DFT results

With r2SCAN, we obtain for Fe5OsAl2 (P42/mcm) a largest atomic moment of 2.77 μB, a magnetisation of 1.52 T, a size of the spin polarisation at Fermi level of 48 % and a lead of parallel spins over the best other order of 68.1 meV per magnetic atom.
With r2SCAN, we obtain for K4(CN)2S (Pbam, no. 55) a net moment of 0.00 μB/atom.
Calculations on Cs7(CN)I6 (R3) with HSE06 yield a calculated band gap of 5.06 eV.
Calculations on Ti4ON4 (I4/m, no. 87) with a learned potential, quasi-harmonic to first order, on a structure that the potential relaxed and DFT didn't yield a mean linear thermal expansion at 300 K by a learned potential of 7.9 10⁻⁶/K, a mean linear thermal expansion from 300 to 1000 K by a learned potential of 9.5 10⁻⁶/K, a mean Grüneisen parameter at 300 K by a learned potential of 1.98, a thermal pressure coefficient at 300 K by a learned potential of 5.85 MPa/K, a thermal expansion along a at 300 K by a learned potential of 9.1 10⁻⁶/K and a thermal expansion along b at 300 K by a learned potential of 9.1 10⁻⁶/K.
With r2SCAN, we obtain for Mg2Sc2Te5 (C2/m, no. 12) a net moment of 0.00 μB/atom.
Calculations on Sr4Bi6O19 (111) (I23, no. 197) with r2SCAN+rVV10 (remark: may be polar) yield a surface energy of 1.19 J/m2.
Calculations on Mn2ZnGa (P4/mmm, no. 123) with r2SCAN yield a lead of parallel spins over the best other order of -36 meV per magnetic atom.
With r2SCAN+rVV10, we obtain for NaLiHgGe (P21/m, no. 11) an energy of formation of -0.18 eV/atom.
Calculations on Sr2ScOsO6 (Fm-3m, no. 225) with r2SCAN yield a density of 6.55 g/cm³ and a cohesive energy of 6.06 eV/atom.
Calculations on ScGaSiO5 (P-1) with r2SCAN yield a net moment of 0.00 μB/atom.
Calculations on CuBe4Zn3P5 (105) (Imm2, no. 44) with r2SCAN yield a surface energy of 0.53 J/m2.
Calculations on Sc2MnFeRu2 (Ama2, no. 40) with r2SCAN yield a density of 7.08 g/cm³, an energy above competing phases of 46 meV/atom, a cohesive energy of 5.10 eV/atom and a states at Fermi level of 0.91 per eV per atom.
With HSE06, we obtain for Be3Al2C3 (R3m, no. 160) a calculated least direct gap of 3.74 eV.
Calculations on La3FeTl (P63/mmc, no. 194) (double counting: fixed, bands: r2scan, kelvin: 600) with r2SCAN+DMFT at 600 K with a fixed double counting yield a magnetic ions' share of the states at the poorer edge of the gap by DMFT, taken as 0 if there is no gap or a wide band sets it of 0.00 %.
Calculations on Hf2Mn3Fe (R-3m, no. 166) with r2SCAN yield a gain of a spin spiral over the lowest collinear order of 0.0 meV per magnetic atom, a twist of the spin spiral of 0 ° per nm and an angle from collinear of the spiral's nearest spins that turn of 0.00 °.
Calculations on Cr3CoGa2 (P4/mmm, no. 123) with BEEF-vdW yield a net moment of 0.42 μB/atom.